DFT results

HSE06 run on alpha-SrCN2 (space group Pnma) finished: theoretical minimum direct band gap = 5.56 eV
r2SCAN+rVV10 run on SrGa2Ge2O8 (space group P2_1/c, No. 14) finished: formation energy from the elements = -2.24 eV atom⁻¹
r2SCAN+rVV10 run on TlYSe2 (space group R-3m, No. 166) finished: K0 = 46 GPa
r2SCAN run on Ti5CuSb3(11-22) slab (space group P6_3/mcm, No. 193) finished: WF = 3.96 eV
r2SCAN run on SrCo4B4(110) slab (space group P4_2/n, No. 86) finished: WF = 2.54 eV
r2SCAN+rVV10 run on trirutile V2WO6 finished: theoretical electronic band gap = 0.19 eV
HSE06 run on CoRh2O4 (space group Fd-3m) finished: theoretical minimum direct band gap = 2.74 eV, theoretical band gap including spin-orbit coupling = 2.72 eV, density = 7.12 g/cm^3, energy relative to competing phases = -93 meV per atom
r2SCAN run on Hf2CoIn (space group C2/m, No. 12) finished: cell volume per atom = 19.3 Å^3/atom